{"compound": "KIn3I4", "space_group": "Cmmm", "method": "CAM-B3LYP", "calculated smallest direct gap [eV]": 4.335}
{"compound": "Ga2SeS", "space_group": "P2/m", "system": "ε_[010] = -0.5%, uniaxial", "method": "GGA-PBEsol", "calculated smallest direct gap [eV]": 1.649}
{"compound": "SBN50", "space_group": "P2/m", "system": "+2.4% (100) biaxial strain", "method": "DSH", "calculated smallest direct gap [eV]": 5.303, "experiment": "unstrained Ba0.5Sr0.5Nb2O6 (alloy, P4bm): smallest direct gap 4.4 eV (photoelectrolysis quantum efficiency)"}
{"compound": "CAl4Cl6O", "space_group": "R3m", "system": "at 0.5 GPa", "method": "r²SCAN+D3(BJ)", "calculated smallest direct gap [eV]": 2.774}